First-principles data

With PBEsol on r2SCAN geometries, we obtain for solute Ni atoms in N1 Ta1 in P6̄2m (chemical potentials bounded by the elemental phases or spontaneous vacancy formation, competing compounds not considered) (remark: the same calculation in r2SCAN missed its lab check; may not be converged with the cell's size; this route is in doubt) an activation energy for Ta-vacancy-mediated diffusion at equilibrium under Ta-rich conditions, referenced to the most stable site of 6.34 eV and an activation energy for Ta-vacancy-mediated diffusion at equilibrium under N-rich conditions, referenced to the most stable site of 3.65 eV.